Calculated properties

Formula, Case, Functional, Remark, ΔBE(Cl 2p3/2) vs. Cl bonded to In in InCl3(g) [eV]
amorphous InGaZnO4 with 6.9 OH per nm², "Cl atom (bonded to In; accepting an H bond from O; one of 2 alike) of intact adsorbed InCl3, coverage 0.86 per nm²", PBEsol ΔSCF on r²SCAN+rVV10 geometries, "not checked against measurements; one small patch, and a learned potential made the glass; the surface is metastable, as it has a lower form; partly dissociated, with a bond stretched by over 18%; a bond of the surface opens", -2.34